Simulation summary

crystal & space group & system & theory & remark & eQV_zz/h for the technetium-99 nucleus [MHz] \\
\hline
4H-SiC & P63mc & Tc on Si's site, 4H polytype, charge +1, spin 1, on the quasi-cubic site of Si, about C3v symmetry, nucleus: Tc with 4 C at 1.97 to 1.99 Å, part of the defect and with the most spin & r²SCAN on HSE06 geometries & not checked against measurements & -6.89 \\